Calculations on Pt4SSe5Te2 (space group P3m1) with optB88-vdW yield a DOS within ~0.4 eV of E_F of 0.312 states/eV per atom.
Calculations on Ba2ScTiO6 (space group Fm-3m) with DFT-PBEsol yield a DOS within ~0.4 eV of E_F of 0.650 states/eV per atom, a spin polarization near E_F of -24.78 %, a Hill shear modulus of 83.24 GPa, an E_VRH of 211.0 GPa, an elastic stiffness c11 of 275.6 GPa and an elastic stiffness c12 of 88.93 GPa.
With r2SCAN+D3(BJ), we obtain for a neutral Ta vacancy (site 1 of 2) in NaSr2Ta3O9 (space group P-3m1) (30-atom cell) a DOS within ~0.4 eV of E_F of 0.358 states/eV per atom.
With DFT-r2SCAN, we obtain for the neutral zirconium self-interstitial in hexagonal Zr4GaGeC2 (space group P-6m2, hexagonal) (32-atom supercell) a DOS within ~0.4 eV of E_F of 0.376 states/eV per atom.
With DFT-PBEsol, we obtain for In substituting for Cd in Yb2CdS4 (space group I41/amd) (1 in 4) a DOS within ~0.4 eV of E_F of 3.615 states/eV per atom.
With vdW-DF-cx, we obtain for tetragonal Ta2Se (space group P4/nmm, tetragonal) a DOS within ~0.4 eV of E_F of 0.588 states/eV per atom.
With DFT-PBEsol, we obtain for the neutral palladium self-interstitial in tetragonal LaPdMnGe2 (space group I-4m2, tetragonal) (25-atom supercell) a DOS within ~0.4 eV of E_F of 0.609 states/eV per atom, a spin polarization near E_F of -6.64 %, a M_tot per cell of 17.69 μB and a largest single-site spin moment (m_max) of 3.362 μB.
Calculations on a neutral iridium vacancy in cubic Fe3Ir (space group Fm-3m, cubic) (32-atom supercell) with mBEEF yield a DOS within ~0.4 eV of E_F of 0.664 states/eV per atom, a spin polarization near E_F of -28.97 %, a M_tot per cell of 74.77 μB and a largest single-site spin moment (m_max) of 3.093 μB.
Calculations on a neutral hafnium vacancy (site 1 of 2) in monoclinic Hf3Zr2CN4 (space group C2/m, monoclinic) (30-atom supercell) with DFT-r2SCAN yield a DOS within ~0.4 eV of E_F of 0.223 states/eV per atom.
Calculations on a neutral Ge interstitial in Ge5Si2C (space group Cmm2) (32-atom cell) with DFT (LDA) yield a DOS within ~0.4 eV of E_F of 0.230 states/eV per atom.
With r2SCAN+D3(BJ), we obtain for HfVS2Se2 (space group Cm) a DOS within ~0.4 eV of E_F of 0.389 states/eV per atom, a spin polarization near E_F of 73.65 % and a largest single-site spin moment (m_max) of 1.338 μB.
Calculations on antimony substituting for vanadium (next to 3 S and 3 Se) in triclinic ordered VPtS1.5Se2.5 (space group P1, triclinic) (1/4 substitution) with rVV10 (remark: doubtful: the moment doesn't fit the electron count, so bands are partly filled on this k-mesh) yield a DOS within ~0.4 eV of E_F of 0.453 states/eV per atom, a spin polarization near E_F of 35.21 %, a M_tot per cell of 2.379 μB and a largest single-site spin moment (m_max) of 1.048 μB.
Calculations on boron substituting for carbon (next to 3 Hf and 3 Nb) in rhombohedral Hf2Nb2Ti3C7 (space group R-3m, rhombohedral) (14.3% B-doped) with optB88-vdW yield a DOS within ~0.4 eV of E_F of 0.236 states/eV per atom.
With HSE12s, we obtain for a neutral hydrogen interstitial in tetragonal Sr2MgIr4Ge3 (space group P-4m2, tetragonal) (30-atom supercell) a DOS within ~0.4 eV of E_F of 0.297 states/eV per atom.
With optB88-vdW, we obtain for chlorine substituting for nitrogen (next to 3 Mo and 3 V) in trigonal V3Mo5N8 (space group P-3m1, trigonal) (1/16 substitution) a DOS within ~0.4 eV of E_F of 0.461 states/eV per atom.
Calculations on hexagonal BaAlGe (space group P63/mmc, hexagonal) with DFT-r2SCAN yield a DOS within ~0.4 eV of E_F of 0.456 states/eV per atom.